DFT results

the short-circuited Pd(111)/Pca2_1-Hf0.5Zr0.5O2(001)/Pd(111) heterostructure (8 cation planes thick, ordered alloy, fcc Pd strained to fit the film, abrupt single-domain model, polarization counted from cubic fluorite) was studied in LDA on r2SCAN+rVV10 geometries (remark: the same calculation in HSE06 missed its lab check; the electrode is strained by up to 5.4%), where its electron barrier height for polarization directed away from the interface equals 2.02 eV, its electron barrier Φe at the interface with positive bound polarization charge equals 2.64 eV, its EF − EV at the interface that the polarisation points away from equals 1.97 eV and its p-type Schottky barrier with polarisation pointing towards the interface equals 1.35 eV.
Within r2SCAN+rVV10, a short-circuited HfN(110)/Hf0.5Zr0.5O2(001)/HfN(110) capacitor with a ferroelectric Pca2_1 film (8 cation planes thick, ordered alloy, rock-salt HfN strained to fit the film, abrupt single-domain model, polarization counted from cubic fluorite) (remark: the same calculation in HSE06 missed its lab check; the electrode is strained by up to 5.1%; electrons in the film probably pin an interface's barrier) is found to have an electron barrier height for polarization directed away from the interface of 0.81 eV, an electron barrier Φe at the interface with positive bound polarization charge of 0.24 eV, an EF − EV at the interface that the polarisation points away from of 3.76 eV and a p-type Schottky barrier with polarisation pointing towards the interface of 4.33 eV.
a shorted capacitor of tetragonal (P42/nmc) ZrO2 (100) between O-ended IrO2(100) electrodes (8 cation planes thick, clamped to the polar phase's lattice, pseudocubic indices, fourfold axis in the plane along the polar phase's long axis, rutile IrO2 strained to fit the film, single domain) was studied in HSE06 band edges on the r2SCAN+rVV10 line-up (remark: this method missed its lab check), where its electron injection barrier (average of top and bottom contacts) equals 2.88 eV and its two-interface average hole barrier Φh equals 2.78 eV.
Within r2SCAN+rVV10, a parallel-plate capacitor of wurtzite-type Al0.67Sc0.33N(0001) with both Mo(110) plates grounded (8 cation planes thick, ordered alloy with zigzag chains of the rarer cation, bcc Mo strained to fit the film, abrupt single-domain model, with 1/3 N removed for each outermost cation at its top interface, polarized away from the top interface) (remark: the same calculation in HSE06 missed its lab check) is found to have an electron barrier height for polarization directed away from the interface of 0.84 eV, an electron barrier Φe at the interface with positive bound polarization charge of 1.45 eV, an EF − EV at the interface that the polarisation points away from of 2.50 eV and a p-type Schottky barrier with polarisation pointing towards the interface of 1.89 eV.
FE ZrO2(111) (Pca2_1) between (111)-oriented vanadium plates with no voltage across them (6 cation planes thick, bcc V strained to fit the film, abrupt single-domain model, polarization counted from cubic fluorite) was studied in LDA on r2SCAN+rVV10 geometries (remark: the same calculation in HSE06 missed its lab check; an electrode reconstructed), where its electron barrier height for polarization directed away from the interface equals 0.68 eV, its electron barrier Φe at the interface with positive bound polarization charge equals 0.81 eV, its EF − EV at the interface that the polarisation points away from equals 3.09 eV and its p-type Schottky barrier with polarisation pointing towards the interface equals 2.95 eV.
a shorted capacitor of polar (Pca21) Hf0.5Zr0.5O2 (001) between Ti-ended TiN(111) electrodes (8 cation planes thick, ordered alloy, rock-salt TiN strained to fit the film, abrupt single-domain model, polarization counted from cubic fluorite, with Ru in place of the metal of the electrode's first plane at its top interface, polarized toward the top interface) was studied in PBEsol on r2SCAN+rVV10 geometries (remark: the same calculation in HSE06 missed its lab check), where its electron barrier height for polarization directed away from the interface equals 0.94 eV, its electron barrier Φe at the interface with positive bound polarization charge equals 2.39 eV, its EF − EV at the interface that the polarisation points away from equals 3.16 eV and its p-type Schottky barrier with polarisation pointing towards the interface equals 1.71 eV.
a shorted thin-film capacitor of wurtzite-structured Al0.67Sc0.33N(0001) with Ti-terminated TiN(111) as top and bottom electrodes (8 cation planes thick, ordered alloy with zigzag chains of the rarer cation, rock-salt TiN strained to fit the film, single domain, with Si in place of all the outermost cations at its top interface, polarized toward the top interface) was studied in PBEsol with a finer k-mesh on r2SCAN+rVV10 geometries (remark: the same calculation in HSE06 missed its lab check; the electrode is strained by up to 5.6%), where its electron barrier height for polarization directed away from the interface equals 0.47 eV, its electron barrier Φe at the interface with positive bound polarization charge equals 1.61 eV, its EF − EV at the interface that the polarisation points away from equals 2.36 eV and its p-type Schottky barrier with polarisation pointing towards the interface equals 1.22 eV.
Within LDA on r2SCAN+rVV10 geometries, a shorted FeCAP made of (001)-oriented Pca21 Hf0.5Zr0.5O2 and (100)-oriented, oxygen-terminated IrO2 electrodes (8 cation planes thick, ordered alloy, rutile IrO2 strained to fit the film, abrupt single-domain model, polarization counted from cubic fluorite, with 1 O added for each outermost cation at its top interface, polarized toward the top interface) (remark: the same calculation in HSE06 missed its lab check; carriers spilled into the film in r2SCAN+rVV10, so barriers and fields reflect a pinned band edge, not the interface) is found to have an electron barrier height for polarization directed away from the interface of 3.17 eV, an electron barrier Φe at the interface with positive bound polarization charge of 4.45 eV, an EF − EV at the interface that the polarisation points away from of 0.86 eV and a p-type Schottky barrier with polarisation pointing towards the interface of -0.42 eV.